DFT results

| Crystal | System | Functional | Remark | Result |
|---|---|---|---|---|
| amorphous InGaZnO4 (a-InGaZnO4) | O atom (bonded to 1 In and 3 Zn; 3.52 Å from the defect) at an O vacancy holding one H (charge -1; as H on metal; the missing O was bonded to 1 In, 1 Ga and 1 Zn; nearest metals In at 1.6 Å, Ga at 1.7 Å, Zn at 2.5 Å, Zn at 2.7 Å and Ga at 3.7 Å) | LAK on r²SCAN geometries | such values missed their lab check; a learned potential made the glass; metals trap two of the electrons, and in HSE06 such forms are almost never as stable as charge +1 | ¹⁷O quadrupolar coupling constant C_Q 1.27 MHz |
| Ni(111): C2H6* → 2 CH3* | - | rev-vdW-DF2 | this method missed its lab check | E_a from the adsorbed reactant 2.12 eV; apparent activation energy relative to the gas-phase reactant 1.88 eV |
| isolated slab with 3 metal-atom layers built from bulk ferroelectric Pca21 HfO2 in the (111) orientation | polarization along c, per 45 Å² cell: 4 H2O on each side, 1 H⁺ removed from the positive side and added to the negative side | r²SCAN+rVV10 | not checked against measurements | ECoN in cation layer 1 (numbered from the positive face of the polarization) 6.8; ECoN in cation layer 2 (numbered from the positive face of the polarization) 6.7; ECoN in cation layer 3 (numbered from the positive face of the polarization) 6.7 |
| α-cristobalite SiO2(101) with 4.9 Si-CH3 per nm² | recoil ejection of H from the surface, topmost H, bonded to 1 surface C atom, initial velocity along the outward normal, 1.63 nm² supercell, T = 0 K | DFT (r2SCAN) | - | d(H–C) for the bond to the surface before the kick 1.09 angstrom; net Bader charge of the kicked hydrogen atom prior to recoil 0.02 e; average net atomic charge (Bader) per C atom bonded to it before the recoil is applied -0.81 e |
| H-covered Si(001)-2×1 | reaction H* + H* → H2(g) (recombinative desorption) at the two atoms of one dimer (Si-H and Si-H), 2.36 nm² cell | HSE06-D3(BJ)//r²SCAN+rVV10 | not checked against measurements | reaction energy to the separated products 2.20 eV; reaction energy with products still adsorbed 2.12 eV; energy of desorption of the gaseous product 0.08 eV |
| W at the (20-21)[1-210] symmetric tilt grain boundary in hcp Ru | substitutional at Ru site, 1.39 solute atoms/nm² | PBEsol + Landauer transport | the same calculation in r2SCAN missed its lab check on pure metals' clean boundaries; may not be converged | increase in resistance-area product over the clean boundary 0.057 fΩ m²; area-specific resistance 0.529 fΩ m²; average probability of electron reflection 44.2 %; areal Landauer conductance 0.8343 ×10¹⁵ S/m² |
| β-phase Si3N4(0001) covered by 6.0 OH and 6.0 NH per nm² | reaction Hacac → acac* + H* (by O-H scission, opening one of the surface's Si-N bonds; Hacac = acetylacetone (enol)), 1.50 nm² surface unit cell | rev-vdW-DF2//r²SCAN+rVV10 | not checked against measurements; the slab has a lower form | reaction energy from the separated reactants to the adsorbed products 0.96 eV |
| amorphous In2O3 (a-In2O3) | O atom (bonded to 4 In at 2.15 to 2.60 Å), pristine, quenched model 1 | DFT (r2SCAN) | such values missed their lab check; a learned potential made the glass | ¹⁷O quadrupolar coupling constant C_Q 3.40 MHz; electric field gradient asymmetry parameter 0.75 |
| perovskite SrTiO3 with 6 Zr for Ti in 8 formula units | one quasi-random cell, stress-free, space group P21, pseudocubic axes a ≤ b ≤ c | PBEsol on r²SCAN+rVV10 geometries | not checked against measurements | site-averaged aa component of the Ti Born effective charge tensor 6.13 e; average Born effective charge of Ti along the b axis 6.19 e; mean Z*_cc(Ti) 5.48 e; site-averaged aa component of the O Born effective charge tensor -2.88 e; average Born effective charge of O along the b axis -2.89 e; mean Z*_cc(O) -2.77 e |
| amorphous SiO2 capped with amorphous HfO2 | O atom (bonded to 2 Si at 1.70 to 1.74 Å and 1 Hf at 2.27 Å; 3.7 Å from the defect's centre; 0.1 Å into the amorphous HfO2 from the interface) at an O vacancy (charge +2; 3.1 Å into the amorphous SiO2 from the interface) in a stack | PBEsol ΔSCF on HSE06 geometries | atoms' shifts narrowly missed their lab check; one small model of the interface; includes a wider rearrangement of the stack | ΔBE(O 1s) vs. the interior mean of defect-free amorphous HfO2 2.44 eV; O 1s initial-state shift with respect to the average binding energy in the interior of the amorphous HfO2 without the defect 1.53 eV; O 1s CLS, screening part (ref. mean line inside defect-free a-HfO2) 0.91 eV |
| RhCp(CO)2 adsorbed on Rh(111) | - | r²SCAN+rVV10//rev-vdW-DF2 | the same calculation in rev-vdW-DF2 missed its lab check on binding energies; the slab's lower magnetic state isn't used | Gibbs free energy change on adsorption (harmonic) at 200 °C and 10 Pa -2.24 eV; Gibbs free energy change on adsorption (harmonic) at 300 °C and 10 Pa -1.95 eV; Gibbs free energy change on adsorption (harmonic) at 400 °C and 10 Pa -1.67 eV |
| TiCl2 adsorbed on Si-terminated C49-TiSi2(021) (axes a < c < b) | - | RPBE//rev-vdW-DF2 | the same calculation in rev-vdW-DF2 missed its lab check | formation energy, ΔE_form, using solid Ti, HCl gas and H2 gas as references -3.09 eV |
| bare Mo(110) | reaction Mo(PhEt)2 → C16H19Mo* + H* (by C-H scission; Mo(PhEt)2 = bis(ethylbenzene)molybdenum) at a full inhibitor layer of butanal (bound by butanal → C4H7O* + ½ H2; 5.9 per nm²), less one molecule per cell,, 1.54 nm² cell | rev-vdW-DF2//r²SCAN+rVV10 | not checked against measurements | transition-state energy relative to the separated reactants 1.47 eV; activation barrier from the adsorbed state 2.02 eV; change in transition-state energy on inhibition, inhibited minus uninhibited, most favourable site on each surface 4.55 eV; reaction energy from the separated reactants to the adsorbed products 0.58 eV |
| a-MoO3 with 4.1 OH/nm² (Mo native oxide model) | butanal adsorbed, 10 Pa gas pressure, 1.46 nm² cell | transition-state theory on r²SCAN+rVV10 | not checked against measurements; one patch of a glass that a learned potential made | log10 of the equilibrium fractional coverage by the intact molecule at 250 °C, ignoring reactions -4.0 |
| clean (111) surface of copper | reaction [C4H9S]* + Hf(NO3)4 → NO3* + [C4H9S]Hf(NO3)3 at a full inhibitor layer of butanethiol (bound by BuSH → C4H9S* + ½ H2; 6.1 per nm²), 10 Pa gas pressure, 1.48 nm² cell | transition-state theory on optB88-vdW//r²SCAN+rVV10 | not checked against measurements; a surface atom is drawn up, over an unknown barrier; an inhibitor lifts off the surface, over an unknown barrier; from a constrained structure, not a true saddle; includes a rearrangement of the surface; the top may be a constrained point on the way into the layer; with estimated vibrations | log10 of the rate constant from the adsorbed state in s⁻¹ at 250 °C -10.9 |
| gas-phase ion-pair formation e⁻ + GaHMe2 → GaMe2⁺ + H⁻ + e⁻ | - | PBE0-D3(BJ)//ωB97X-D3(BJ) | not checked against measurements | minimum energy thermochemically required for the reaction at 0 K 8.61 eV |